Ga vacancy near the interface of Si3N4 on polar Al0.25Ga0.75N, interface 1, metal-polar (0001) surface of Al0.25Ga0.75N adjoining Si3N4: site 0.7 Å within Al0.25Ga0.75N, bonded to 4 N by hybrid DFT (HSE06) (remark: one site in one model; this method missed its lab check) -> effective correlation energy U (negative for negative-U behavior), charge state -1 0.61 eV, effective correlation energy U (negative for negative-U behavior), charge state -2 0.55 eV
H_i near the SiO2/4H-SiC(1-100) interface, d = 5.6 Å from interface 2 into a-SiO2, bonding: 1 O (q = +1), 1 O (q = -1) by DFT (r2SCAN) (remark: one site in one model; includes a wider rearrangement of the stack; its rebonding leaves an atom further out short of a bond; involves a charge that breaks a bond of the interface's own; the H stays a proton, with its electrons on the stack's own atoms; not converged with the cell's size; its depth differs with its charge; the same calculation in HSE06 missed its lab check) -> effective correlation energy U (negative for negative-U behavior), charge state 0 -3.00 eV